Computed values

Y2Ta2C3 (C2/m), (001) surface, 10.9 Å film by HSE12s (remark: doubtful: it includes the strain energy of another functional's geometry) => surface energy 1.97 J/m²